First-principles data

Q: What does r2SCAN give for GdCmV2O8 (I-4m2)?
A: The electron mass (in the ab plane) is 1.4 m_e and the electron mass (along c) is 1.1 m_e.

Q: What does r2SCAN give for YCo2GeSi (I4mm)?
A: The mean Bader basin volume (Y) is 14.4 Å³, the mean Bader basin volume (Co) is 13.7 Å³, the mean Bader basin volume (Ge) is 17.9 Å³ and the mean Bader basin volume (Si) is 15.0 Å³.

Task: estimate the r2SCAN result for Rh4SiZn3 (R-3m).
Answer: formation energy -0.7 eV/atom

Q: What does r2SCAN+rVV10 give for BrCl7Pu3 (P3m1)?
A: The electrons per atom (filled shells, Pu 6d) is 1.5, the electrons per atom (filled shells, Pu 5f) is 5.5, the band centre from the Fermi level (filled shells, Pu 5f) is -1.09 eV, the electrons per atom (filled shells, Br 4p) is 5.2, the band centre from the Fermi level (filled shells, Br 4p) is -4.97 eV and the electrons per atom (filled shells, Cl 3p) is 5.3.

Task: estimate the r2SCAN result for AsCa5Sn2 (I4/mcm).
Answer: electrons outside the atoms per formula unit 0.38

Q: What does r2SCAN give for Ga2K2O7Sb2 (P-3m1)?
A: The gap slope with pressure is -63.3 meV/GPa, the theoretical gap slope with log volume is 2.61 eV, the theoretical least direct gap slope with log volume is 1.60 eV and the hydrostatic bulk modulus is 41.2 GPa.

Q: What does r2SCAN give for Na2H2P2O7 (Fddd)?
A: The density is 2.58 g/cm³.

Task: estimate the r2SCAN result for Sc2SeS (P63/mmc).
Answer: mean Bader charge (Sc) 1.59 e, mean Bader charge (Se) -1.44 e and mean Bader charge (S) -1.75 e

Q: What does r2SCAN shifted to the HSE06 gap give for Na2UO4 (Pbca)?
A: The refractive index at long wavelengths is 1.88, the electronic permittivity is 3.55, the refractive index at 589 nm is 1.93, the birefringence at long wavelengths is 0.010, the birefringence at 589 nm is 0.024 and the Abbe number is 26.

Task: estimate the r2SCAN result for Be3(AsO4)2·2H2O (C2/c).
Answer: mean Bader charge (Be) 1.77 e, mean Bader charge (H) 0.65 e, mean Bader charge (As) 2.89 e and mean Bader charge (O) -1.37 e

Q: What does r2SCAN give for PdPt3Ti2 (Cmmm)?
A: The site moments (Ti) is 0.52 μB.

Task: estimate the r2SCAN result for Au2Ca5In (I4/mcm).
Answer: mean Bader basin volume (Ca) 17.0 Å³, mean Bader basin volume (Au) 41.4 Å³ and mean Bader basin volume (In) 67.0 Å³

Task: estimate the r2SCAN result for Cu2InSe3 (Cc).
Answer: mean Bader basin volume (Cu) 14.9 Å³, mean Bader basin volume (In) 20.9 Å³ and mean Bader basin volume (Se) 29.0 Å³

Task: estimate the r2SCAN result for weberite-type O7TaY3 (C222_1).
Answer: mean Bader charge (Y) 2.26 e, mean Bader charge (Ta) 3.04 e and mean Bader charge (O) -1.40 e

Task: estimate the r2SCAN+rVV10 result for C10H16N2O8 (P-1).
Answer: theoretical least direct gap 3.31 eV

Q: What does r2SCAN give for Pa3Pd2Si4 (C2/m)?
A: The permittivity at 633 nm (ε1) is 1.9 and the permittivity at 633 nm (ε2) is 22.

Task: estimate the r2SCAN result for IrNb6Pt (Pm-3).
Answer: elastic constant (C11) 410 GPa, elastic constant (C12) 133 GPa and elastic constant (C44) 76.5 GPa

Q: What does r2SCAN give for AgZn6Ga12 (R-3)?
A: The permittivity at 633 nm (ε1) is -36 and the permittivity at 633 nm (ε2) is 32.

Q: What does r2SCAN+rVV10 give for ordered K0.5Na0.5PbBr3 (R3)?
A: The mean Bader basin volume (K) is 21.6 Å³, the mean Bader basin volume (Na) is 10.0 Å³, the mean Bader basin volume (Pb) is 25.7 Å³ and the mean Bader basin volume (Br) is 43.0 Å³.

Q: What does r2SCAN+rVV10 give for CoSe5Ta2 (Cmcm)?
A: The volume is 22 Å³/atom.

Task: estimate the r2SCAN result for Co4Ga3Ti2 (P-3m1).
Answer: electrons per atom (filled shells, Ti 3d) 3.0, band centre from the Fermi level (filled shells, Ti 3d) -2.47 eV, electrons per atom (filled shells, Co 3d) 7.8, band centre from the Fermi level (filled shells, Co 3d) -2.56 eV, electrons per atom (filled shells, Ga 4s) 1.1 and band centre from the Fermi level (filled shells, Ga 4s) -7.86 eV

Q: What does r2SCAN+rVV10 give for BiPtTe (Pmn2_1)?
A: The states at the Fermi level per eV per atom of its element (Bi 6s) is 0.10, the states at the Fermi level per eV per atom of its element (Bi 6p) is 0.31, the states at the Fermi level per eV per atom of its element (Pt 5d) is 0.47, the states at the Fermi level per eV per atom of its element (Te 5s) is 0.053 and the states at the Fermi level per eV per atom of its element (Te 5p) is 0.52.

Task: estimate the r2SCAN result for O2Si (P-1).
Answer: electron effective mass 0.66 m_e
When O2Si (amorphous) is measured, the electron mass is 0.5 m_e (film, tunnelling effective mass, thermally grown thin oxide, Fowler-Nordheim tunnelling).

Task: estimate the r2SCAN result for CaGaAs (Cmcm).
Answer: band centre from the Fermi level (filled shells, As 4p) -2.95 eV